First-principles data

Task: estimate the HSE06 result for Ag2Ba2HfSe5 [C2/m].
Answer: calculated Eg^dir 1.28 eV, calculated band gap in the presence of spin-orbit coupling 0.85 eV and calculated Eg^dir (with SOC) 1.24 eV

Task: estimate the HSE06 result for BeCd3O4 [Pmn21].
Answer: calculated Eg^dir 1.84 eV and calculated band gap in the presence of spin-orbit coupling 1.84 eV